DFT results

Task: estimate the HISS result for TiCu2Al (Fm-3m) (+1.5% uniaxial strain along [110]).
Answer: density of states within about 0.2 eV of the Fermi energy 0.321 states/eV per atom, average electron speed at the Fermi level 6.718 10⁵ m/s, elastic strain energy 1.198 meV per atom and σ_uniaxial (tensile > 0) 1.926 GPa

Task: estimate the PBEsol+SOC result for Zr₃RuCd₂ (P4/mmm, No. 123) (using the Ti₃RuCd₂ cell parameters).
Answer: density of states within about 0.2 eV of the Fermi energy 0.855 states/eV per atom

Task: estimate the OFR2 result for HfMoN₂ (Pnnm, No. 58).
Answer: density of states within about 0.2 eV of the Fermi energy 0.420 states/eV per atom

Q: What does rVV10 give for GeSe₂ (R-3m, No. 166) (using the PtSe₂ cell parameters)?
A: The density of states within about 0.2 eV of the Fermi energy is 0.526 states/eV per atom and the average electron speed at the Fermi level is 4.635 10⁵ m/s.

Q: What does rSCAN give for SrTiPt₂In (I-4m2, No. 119) (using the SrTiPt₂Al cell parameters)?
A: The density of states within about 0.2 eV of the Fermi energy is 0.931 states/eV per atom.

Task: estimate the WC result for LaAuAs (P6₃/mmc, No. 194).
Answer: density of states within about 0.2 eV of the Fermi energy 0.860 states/eV per atom

Q: What does HSE06 give for LaInGe (C2/m, No. 12)?
A: The density of states within about 0.2 eV of the Fermi energy is 0.243 states/eV per atom.

Task: estimate the MS1 result for La₂GaSi₂Ge (P-6m2, No. 187) (using the La₂GaAl₂Ge cell parameters).
Answer: density of states within about 0.2 eV of the Fermi energy 0.594 states/eV per atom

Q: What does r2SCAN+D3(BJ)-ATM give for Pd₃Rh (Pm-3m, No. 221) (using the Pd₃Ag cell parameters)?
A: The density of states within about 0.2 eV of the Fermi energy is 1.868 states/eV per atom, the directionally averaged bare plasma frequency is 7.110 eV and the (ρλ)_avg over directions is 4.492 10⁻¹⁶ Ω m².

Task: estimate the r2SCAN result for Ta₂WMoC₄ (Amm2, No. 38).
Answer: density of states within about 0.2 eV of the Fermi energy 0.601 states/eV per atom

Task: estimate the HSE06 result for Ru₃Ni₂Al₅ (P2/m, No. 10).
Answer: density of states within about 0.2 eV of the Fermi energy 0.163 states/eV per atom

Q: What does AM05 give for ZrTiNbAu (P4mm, No. 99)?
A: The density of states within about 0.2 eV of the Fermi energy is 1.065 states/eV per atom.

Task: estimate the PBEsol result for BaCa₂MgO (P4/mmm, No. 123) (using the BaSr₂MgO cell parameters).
Answer: density of states within about 0.2 eV of the Fermi energy 0.642 states/eV per atom

Q: What does vdW-DF3-opt2 give for RuIr₃ (Pm-3m, No. 221)?
A: The density of states within about 0.2 eV of the Fermi energy is 0.944 states/eV per atom, the average electron speed at the Fermi level is 6.362 10⁵ m/s and the E − E(I4/mmm) is -0.42 meV per atom.

Task: estimate the r2SCAN result for LaCuPb (P63mc) (on the lattice of LaAgPb).
Answer: density of states within about 0.2 eV of the Fermi energy 0.168 states/eV per atom

Task: estimate the LDA result for Mo2Cu (I4/mmm).
Answer: density of states within about 0.2 eV of the Fermi energy 1.051 states/eV per atom and average electron speed at the Fermi level 2.661 10⁵ m/s

Task: estimate the rVV10 result for SbSeH (P-1, No. 2).
Answer: density of states within about 0.2 eV of the Fermi energy 0.296 states/eV per atom

Q: What does OFR2 give for Ta₂NbRu (P4/mmm, No. 123) ((100) biaxial strain, ε = -2.25%)?
A: The density of states within about 0.2 eV of the Fermi energy is 0.514 states/eV per atom, the average electron speed at the Fermi level is 5.507 10⁵ m/s, the elastic strain energy is 19.41 meV per atom and the avg. in-plane stress (+ = tension) is -8.502 GPa.

Task: estimate the r2SCAN+D3(BJ) result for NbHgI₄ (C2/m, No. 12).
Answer: density of states within about 0.2 eV of the Fermi energy 0.429 states/eV per atom

Q: What does LDA give for Hg5Se4Te (R-3m) (remark: doubtful)?
A: The density of states within about 0.2 eV of the Fermi energy is 0.460 states/eV per atom.

Q: What does PBEsol give for Pt₃Cd (Cmmm, No. 65) (using the Pt₃In cell parameters)?
A: The density of states within about 0.2 eV of the Fermi energy is 0.785 states/eV per atom, the average electron speed at the Fermi level is 4.399 10⁵ m/s, the directionally averaged bare plasma frequency is 6.324 eV and the (ρλ)_avg over directions is 7.733 10⁻¹⁶ Ω m².

Task: estimate the PBEsol+D3 result for ordered Sn₀.₂₅Ge₀.₇₅ (R3m, No. 160) ((0001) biaxial strain, ε = +1%).
Answer: density of states within about 0.2 eV of the Fermi energy 0.071 states/eV per atom

Q: What does TM give for ordered Ag₂Te₀.₅Se₂.₅ (I4/m, No. 87)?
A: The density of states within about 0.2 eV of the Fermi energy is 0.465 states/eV per atom.

Q: What does r2SCAN+SOC give for CaLuSe₂ (R-3m, No. 166)?
A: The density of states within about 0.2 eV of the Fermi energy is 0.340 states/eV per atom and the average electron speed at the Fermi level is 6.739 10⁵ m/s.